Simulation summary

At the r2SCAN+U level, Cs2Cu2IrO6 (space group R-3m) shows a wavelength of the reflectance dip of 590 nm and a minimum reflectance of the dip of 30 %. According to HSE06, Ba2SbAt (space group R-3m) has a computed VBM–CBM gap of 1.60 eV.